Ni(CH2CHCH)* → Ni* + CH2CHCH* on the Al/Ni-terminated NiAl(110) surface with 6.4 Al(CH3) nm⁻² preadsorbed (lateral cell area: 0.94 nm²) was studied in RPBE//rev-vdW-DF2 (remark: the layer rearranges into a higher form than its reference, and a lower one may exist; it binds differently on the clean surface), where its transition-state destabilization relative to the clean surface, both energies referenced to the gas (positive = less stable) equals 0.67 eV.
Within DD-PBE0 on HSE06 geometries, a Si_Al-Hf_Al pair in AlN (charge -1, spin 1/2, about Cs symmetry, nucleus: Al with 4 N at 1.86 to 1.89 Å, 3.36 Å from the atom with the most spin, mean of 2 alike) is found to have a ²⁷Al nuclear quadrupole coupling constant (NQCC) of -2.08 MHz and a spin density integrated over the atom's Voronoi cell of 0.007 electrons.
A Ga atom (bonded to 4 O; 2.53 Å from the defect) at an O vacancy with one H 4.4 Å away (charge -1; as H on metal; the missing O was bonded to 3 In; the metals nearest to the vacant site are In at 1.5 Å, In at 2.2 Å, Ga at 2.5 Å, In at 2.7 Å and In at 3.5 Å) in amorphous indium gallium zinc oxide with an atomic ratio of In:Ga:Zn = 3:1:2 was studied in LAK on r2SCAN geometries (remark: such values missed their lab check; a learned potential made the glass; it may ionize in a larger cell; metals trap two of the electrons, and in HSE06 such forms are almost never as stable as charge +1; includes a lasting rearrangement of the glass), where its NQCC C_Q for Ga-71 equals 28.2 MHz.
A Ga atom (with a share of the trapped electrons; neighbours O at 1.87, 1.88 and 1.98 Å; nearest metal Ga at 2.54 Å; 2.83 Å from the defect) at interstitial H (charge -1; as a hydroxyl; nearest metals Ga at 2.4 Å, Ga at 2.6 Å, Zn at 2.7 Å, Ga at 2.8 Å and Ga at 2.8 Å) in amorphous Ga-Zn oxide (Ga:Zn = 1:1) was studied in LAK ΔSCF on r2SCAN geometries (remark: not checked against measurements; a learned potential made the glass; metals trap two of the electrons; without the cell's charged background, about 0.2 eV higher per unit of positive charge), where its Ga 2p core-level shift (CLS) from the mean Ga binding energy in the pristine film equals -0.58 eV.
the aqueous cleavage of the Zn-O bond of Zn(OH)(H2O)2-OGa(OH)2(H2O) (a cluster model of an oxide of In, Ga, Zn or Sn, such as IGZO or ITO) by HF with H3O⁺ (3 additional explicit water molecules, 1 M preassociated etchant, incoming ligand binds to the metal first) was studied in ωB97M-V/SMD//B3LYP-D4 (remark: this method missed its lab check; includes the metal's uptake of water; the metal may hold too few waters; forms with a further bridge, which can be much lower, were left out), where its G(reactant complex) − G(separated reactants) at 25 °C equals -89.6 kJ/mol, its Gibbs free energy of the first transition state (Zn-F bond formation) relative to the separated reactants at 25 °C equals -58.5 kJ/mol, its ΔG(INT) relative to isolated reactants (bond unbroken, new metal-bound group other than H₂O, T = 25 °C) equals -83.7 kJ/mol and its Gibbs energy ΔG of the post-reactive complex relative to the reactants at infinite separation (25 °C) equals -79.8 kJ/mol.
An O atom (bonded to 1 Ga and 3 Zn; 3.22 Å from the defect) at interstitial H (charge -1; as a hydroxyl; nearest metals Zn at 2.4 Å, Zn at 2.5 Å, In at 2.6 Å, Ga at 2.9 Å and Ga at 3.3 Å) in amorphous In-Ga-Zn oxide (In:Ga:Zn = 2:3:1) was studied in LAK on r2SCAN geometries (remark: such values missed their lab check; a learned potential made the glass; metals trap two of the electrons, and in HSE06 such forms are almost never as stable as charge +1; includes a lasting rearrangement of the glass), where its nuclear quadrupole coupling constant C_Q of ¹⁷O equals 2.81 MHz.
A surface Al atom (bonded to H and 9 Al; level with the adsorbate-free surface's top heavy atom; one of 2 alike) beside the adsorbed product of the step H2 → H* + H* (H2 dissociates at a bond to H) on bare Al(111) (coverage 0.91 per nm²) was studied in r2SCAN+rVV10 (remark: the product may have lower forms), where its d(Al–H) equals 1.81 Å, its shortest Al–Al bond length equals 2.76 Å and its maximum Al–Al bond length equals 2.99 Å.
Within r2SCAN+rVV10, the etch step F2(g) → F (on 1 C) + F (on 1 Si) (F2 breaking its F-F bond) on bare (11-20)-oriented 4H-SiC (A = 1.07 nm² per surface cell) (remark: not checked against measurements; no saddle was found) is found to have an activation barrier relative to the initial state of 0.00 eV.
Within r2SCAN, an O atom (bonded to 3 In and 1 Ga; to 2 In and 1 Ga without the defect; 3.90 Å from the defect) at an O vacancy (charge +2; the missing O was bonded to 3 In and 1 Ga; nearest metals In at 1.9 Å, In at 2.2 Å, Ga at 2.4 Å, In at 2.6 Å and In at 3.3 Å) in a-InGaO (In:Ga = 3:1) (remark: not checked against measurements; a learned potential made the glass; without the cell's charged background, about 0.2 eV higher per unit of positive charge; with the core hole its sign may differ) is found to have an O 1s BE shift (initial state only) vs. mean O BE of the defect-free film of 0.49 eV and an initial-state O 1s core-level binding energy shift relative to the same atom in the defect-free structure of 0.47 eV.
The reaction S(g) → S(surface) on initially unpassivated molybdenum (211) surface with sulfur adsorbed to an areal density of 2.1 atoms/nm² (A = 0.97 nm² per surface cell) was studied in RPBE//r2SCAN+rVV10 (remark: r2SCAN+rVV10 missed its lab check; r2SCAN+rVV10's magnetism here may be an artefact), where its average reaction energy from zero to this coverage equals -5.41 eV.
A V_Ga-Mn_Ga pair in GaN (charge +2, spin 5/2, about Cs symmetry, nucleus: Ga with 4 N at 1.93 to 1.95 Å, 6.11 Å from the atom with the most spin, mean of 2 alike) was studied in HSE06 (remark: a state with opposed spins is lower; the ground state is unsure; the isotropic part lacks core polarization), where its ⁶⁹Ga A-tensor eigenvalue of least magnitude equals -19.9 MHz, its gallium-69 hyperfine parameter along the principal axis of second-strongest coupling equals -20.3 MHz and its gallium-69 hyperfine parameter along the principal axis of strongest coupling equals -20.7 MHz.
Within rev-vdW-DF2, atomic oxygen adsorbed on rhodium (211) with chlorine preadsorbed at 5.6 atoms/nm² (lateral cell area: 1.07 nm²) is found to have a shortest O–Rh bond length between adsorbate and surface of 1.94 Å.
two-step (AB) thermal ALD of Pt on single-crystal Pt(111), A = Pt(CH2CHCH2)2, B = H2 (doses: 10 Pa for 2 s then 100 Pa for 10 s, with 5 s purges) was studied in a mean-field microkinetic model on optB88-vdW//rev-vdW-DF2 (worse than guessing on published processes) (remark: this model missed its lab check; the precursor already loosens a ligand as it lands; the model has no sink for the precursor's carbon, so any that stays limits growth; near this end, growth that counts as self-limited may still rise with the dose), where its T_min of the ALD window (scan range 50–400 °C) equals 275 °C.
Within ωB97M-V//r2SCAN+rVV10, RuCp2/GaP(110), bare surface (molecularly adsorbed at 0.80 per nm²) (remark: the same calculation in r2SCAN+rVV10 missed its lab check) is found to have an energy of adsorption, negative when adsorption is favorable of -0.75 eV.
Within r2SCAN on HSE06 geometries, a V_B-C_N pair in c-BN (charge 0, spin 1, about C3v symmetry, nucleus: N with 4 B at 1.56 to 1.58 Å, 2.47 Å from the atom with the most spin, mean of 3 alike) (remark: in a test radical the isotropic part was over 25% off the all-electron value) is found to have a ¹⁴N isotropic hyperfine coupling constant of 3.24 MHz and a ¹⁴N anisotropic hyperfine constant b (A∥ = a + 2b) of 1.19 MHz.
Within optB88-vdW//rev-vdW-DF2, the SiBrCl* → SiBr* + Cl* elementary reaction on Si-terminated ZrSi2 ((021) facet, axes c < a < b) (remark: not checked against measurements) is found to have a reaction energy for separately adsorbed reactants and products of -0.79 eV.
The band of the O-H stretch of OH bonded to Si (one mode per cell) at the reacting site after the step O-SiMe3* + AlCl3 → O-AlCl2* + SiMe3Cl (earlier: SiMe3(NMe2) binds at O-H and loses NMe2 as HNMe2) on α-cristobalite SiO2(101) slab bearing 4.9 single silanols (≡Si-OH) per square nanometer of surface (A_cell = 1.6 nm²) was studied in r2SCAN+rVV10 (remark: such values missed their lab check in r2SCAN+rVV10; the product may have lower forms), where its harmonic normal-mode frequency equals 3798 cm^-1, its anharmonic wavenumber estimated from a Morse potential equals 3610 cm^-1 and its vibrational wavenumber in the harmonic approximation with hydrogen exchanged for deuterium equals 2766 cm^-1.
Within r2SCAN+rVV10, a single Nb adatom at a close-packed step of W(110) (remark: this method missed its lab check on barriers; the slab's magnetism may be an artefact) is found to have a terrace hopping barrier, upper terrace of 0.658 eV, an energy barrier for hops parallel to the step, at its lower edge of 0.726 eV, a descent saddle-point energy for the hop mechanism, relative to the upper-edge adsorption site of 1.977 eV, an Ehrlich–Schwoebel barrier for hopping (step-descent saddle energy minus terrace saddle energy) of 1.814 eV, a step-descent barrier by exchange, from the upper step edge of 1.467 eV and an Ehrlich-Schwoebel (ES) barrier, exchange mechanism, as descent saddle minus terrace saddle of 1.305 eV.
An O atom (bonded to 1 In, 1 Ga and 1 Zn; 3.18 Å from the defect) at an O vacancy holding one H (charge -1; as H on metal; the missing O was bonded to 1 In, 2 Ga and 1 Zn; nearest metals Zn at 1.9 Å, Ga at 1.9 Å, In at 2.5 Å, Ga at 2.9 Å and Ga at 3.1 Å) in amorphous-phase InGaZnO4 was studied in r2SCAN (remark: such values missed their lab check; a learned potential made the glass; it may ionize in a larger cell; metals trap two of the electrons, and in HSE06 such forms are almost never as stable as charge +1; includes a lasting rearrangement of the glass), where its nuclear quadrupole coupling constant C_Q of ¹⁷O equals 5.33 MHz and its quadrupolar asymmetry parameter η_Q equals 0.47.
An O atom (bonded to 1 In and 3 Zn; 3.47 Å from the defect) at an O vacancy (charge +2; the missing O was bonded to 3 In and 1 Zn; nearest metals In at 2.3 Å, In at 2.4 Å, In at 2.7 Å, Zn at 2.8 Å and Zn at 3.2 Å) in a-InZnO (In:Zn = 1:5) was studied in r2SCAN (remark: such values missed their lab check; a learned potential made the glass), where its nuclear quadrupole coupling constant C_Q of ¹⁷O equals -2.73 MHz and its quadrupolar asymmetry parameter η_Q equals 0.41.
Within HSE06 ΔSCF, a Si atom (bonded to 2 O at 1.74 to 1.96 Å, 2 C at 1.93 to 1.99 Å and 1 Si at 2.38 Å; 1.7 Å from the defect's centre; 0.5 Å into the 4H-SiC from the interface) at a C vacancy (charge 0; 0.8 Å into the 4H-SiC from the interface) in a stack of SiO2 layer on the 4H-SiC(11-20) surface (remark: atoms' shifts narrowly missed their lab check; one small model of the interface; atoms move off their sites; the frozen core made Si's shifts 12% too large in test molecules) is found to have a Si 2p core-level shift relative to the mean binding energy inside defect-free 4H-SiC of 0.70 eV.
The band of the C-H stretch of CH2 bonded to two C (the 2nd highest in wavenumber of 3 such; one mode per cell) at the reacting site after the step Ru(EtCp)2 → C14H17Ru* + H* (Ru(EtCp)2 dissociates at a C-H bond of an ethyl's CH3) on Ir(111), with a quarter layer of O in fcc hollows (2×2) (1.0 nm² cell) was studied in PBEsol (remark: not checked against measurements; the product may have lower forms), where its out-of-plane IR intensity per cell equals 6.3 km/mol.
Within rev-vdW-DF2, HCl on Al-terminated D0₂₃-ZrAl3(110) is found to have a Cl–H bond length in the adsorbate of 1.32 Å.
Within RPBE on r2SCAN geometries, an Au-for-N substitution in Nb2N in P-31m (the lowest of the inequivalent sites, rich limits set by the pure elements or spontaneous vacancies, ignoring other compounds) (remark: not checked against measurements) is found to have a solution energy of Au under Nb-rich conditions, relative to bulk Au of 4.95 eV and a solution energy of Au under N-rich conditions, relative to bulk Au of 7.39 eV.